At the DFT-r2SCAN level, hexagonal C1 P2 Sr2 Y2 [P-6m2, hexagonal] (+3% uniaxial strain along [1-100]) shows an average DOS within approximately ±0.2 eV of the Fermi level of 0.108 states/eV per atom. According to EAM (force field), trigonal Ag1 Cu1 Pt1 [P3m1, trigonal] has a c44 of 40.36 GPa, a Poisson's ratio (Hill) of 0.346, a longitudinal sound velocity vl (polycrystalline) of 3.903 km s⁻¹, a S-wave velocity of the polycrystalline material of 1.895 km s⁻¹ and a Debye temperature from elastic constants of 260.7 K.